Calculated properties

Compound & Space group & Case & Method & Remark & Result & measured \\
\hline
Ba$_2$Mn$_2$AlIn$_5$ & I4/mmm & - & DFT (r2SCAN) & not the ground state & density of states N(E) averaged over approximately E$_F$ ± 0.4 eV 0.466 states/eV per atom; near-E$_F$ spin polarization 19.51 %; modulus of rigidity (Hill average) 28.02 GPa; Young's modulus (Voigt–Reuss–Hill average) 69.96 GPa; maximum atom-resolved spin moment 2.567 Bohr magnetons; mixing enthalpy with respect to Pm-3m BaMnAl$_3$ and Pm-3m BaMnIn$_3$ 14.15 meV per atom & - \\
ZnV$_2$O$_6$ & Amm2 & neutral antisite zinc on the vanadium sublattice (7-fold site), pure-element reservoirs, 36-atom supercell & hybrid DFT (HSE06) & doubtful: it includes the strain energy of another functional's geometry & E$_f$ 10.24 eV & - \\
CoNiInSb(100) surface & P2$_1$ & 14.6 Å thin film & DFT (LDA) & - & density of states N(E) averaged over approximately E$_F$ ± 0.2 eV 0.703 states/eV per atom & - \\
MgSc$_2$CSn & P2/m & zinc substituting for magnesium, on 1 of 6 sublattice sites & DFT (LDA) & doubtful: it includes the strain energy of another functional's geometry & substitutional energy 0.35 eV & - \\
Pd$_4$Ge(100) surface & Cmmm & 4.0 Å thin film & DFT (r2SCAN) & doubtful & density of states N(E) averaged over approximately E$_F$ ± 0.2 eV 0.536 states/eV per atom & - \\
AlGaTeSe$_4$ & I-4 & - & sX-LDA & - & directionally averaged hole effective mass (harmonic mean) 0.933 m_0 & - \\
PdCr$_2$Te$_4$ & I4$_1$/amd & neutral antisite palladium on the tellurium sublattice, pure-element reservoirs, 28-atom supercell & DFT (r2SCAN) & - & E$_f$ 2.49 eV & - \\
RuI3 & P63/mcm & - & PBEsol+DMFT & doubtful: the cell's symmetry or starting geometry may have kept it from a lower structure & largest lasting magnetic moment of any d shell in the paramagnetic regime 0.362 Bohr magnetons & - \\
Cd$_3$Zn$_2$Te$_3$Se$_2$ & Cm & - & DFT (PBEsol) & - & modulus of rigidity (Hill average) 17.90 GPa; Young's modulus (Voigt–Reuss–Hill average) 47.80 GPa; largest normal-mode wavenumber at the simulation cell's Brillouin-zone center 199.8 cm-1; mixing enthalpy with respect to Cm Cd$_3$Zn$_2$Se$_5$ and Cm Cd$_3$Zn$_2$Te$_5$ 13.47 meV per atom; Hill-averaged Poisson ratio 0.335; isotropic aggregate V$_P$ 3.537 km s⁻¹ & - \\
ordered Hg$_{0.5}$Zn$_{0.5}$S & - & (11-20)-oriented slab, thickness: approx. 8 Å, indexing: ordered cell, substitution: Te for outermost S & DFT (PBEsol) & - & IP 5.43 eV & - \\
RaCd2As2 & P-3m1 & - & DFT (PBEsol) & doubtful: the gap is so narrow that the bands may be crossed or inverted & calculated direct gap E$_g$,dir 0.042 eV & - \\
Mg$_2$CdZnS$_4$(010) surface & Cm & 9.9 Å thin film & hybrid DFT (HSE06) & - & IP 6.90 eV & - \\
In$_3$Ga$_2$AsSb$_4$ & Cm & - & MACE-MPA-0+D3(BJ) (machine-learned potential) & - & average volume per atom 31.0 Å^3/atom & - \\
Hf$_3$CrAl$_2$C$_2$ & P3m1 & boron substituting for carbon (next to 3 Cr and 3 Hf), on 1 of 8 sublattice sites & PBEsol+DMFT & - & largest lasting magnetic moment of any d shell in the paramagnetic regime 1.163 Bohr magnetons; largest instantaneous d-shell magnetic moment 2.302 Bohr magnetons & - \\
TiV$_2$(10-10) surface & P6$_3$/mmc & 13.0 Å thin film & DFT (r2SCAN) & - & electron work function 4.03 eV & - \\
Ir$_3$Co$_4$(11-20) surface & R-3m & 3.9 Å thin film & DFT (PBEsol) & - & density of states N(E) averaged over approximately E$_F$ ± 0.2 eV 1.519 states/eV per atom; near-E$_F$ spin polarization -34.83 %; maximum atom-resolved spin moment 1.913 Bohr magnetons & - \\
Nb$_5$Al$_3$(101) surface & I4/mcm & 4.5 Å thin film & vdW-DF3-opt2 & - & electron work function 4.17 eV & - \\
Mn(0001) surface & P6$_3$/mmc & 5.9 Å thin film & hybrid DFT (HSE06) & - & calculated electronic band gap 0.00 eV & bulk Mn (β, P4132): band gap = 0 eV (metallic, no gap) \\
Ba2MgAs2 & Cmc21 & Sr substituting for Ba (7-fold site), 1 in 12 & DFT (r2SCAN) & - & cell parameter a 4.589 Å; length of lattice vector b 17.42 Å; cell length c 8.115 Å; average of the 7 shortest interatomic distances from the doping site 3.281 Å; relative change in mean atomic volume -1.014 % & - \\
Ti$_2$NiAl$_3$(10-10) surface & P6$_3$/mmc & 4.4 Å thin film & DFT (PBEsol) & - & mean nearest-neighbour (NN) spacing 2.507 Å; vertical distance between the film's topmost and bottommost nuclei 3.059 Å; shortest interatomic contact 2.471 Å & - \\
HfCo$_6$Zn$_5$(010) surface & Cmmm & 6.1 Å thin film & DFT (r2SCAN) & - & net spin moment 0.58 μ_B/atom & - \\
In$_3$Al$_3$B$_2$N$_8$ & Cmm2 & lead substituting for indium (site 2 of 2), on 1 of 6 sublattice sites & DFT (r2SCAN) & doubtful & total magnetization of the cell 0.500 Bohr magnetons; maximum atom-resolved spin moment 0.083 Bohr magnetons & - \\
CoSBr & C2/m & atomically thin sheet, 1-layer slab & hybrid DFT (HSE06) & - & IP 6.75 eV & - \\
InBi(11-20) surface & P-6m2 & 12.0 Å thin film & hybrid DFT (HSE06) & doubtful: it includes the strain energy of another functional's geometry & E$_{surf}$ 0.39 J m⁻² & - \\